DFT results

r2SCAN+rVV10 gives the reaction O-SiHMe2* + NH3 → O-SiMe2(NH2)* + H2 (co-reactant's ligand exchange; following O-H* + SiH2Me2 → O-SiHMe2* + H2; the grafted Si is bonded to one O of the surface) on hydroxylated α-cristobalite SiO$_{2}$(101) (single silanols, 4.9 OH/nm²) (1.63 nm² surface cell) a TS bond length of the new Si-N bond of 1.88 Å, a TS bond length of the new H-O bond of 1.72 Å, a H–H separation in the transition state (bond formed in the reaction) of 1.11 Å, a TS bond length of the scissile N-H bond of 1.05 Å, a TS bond length of the scissile O-H bond of 1.12 Å and a TS bond length of the scissile Si-H bond of 2.03 Å.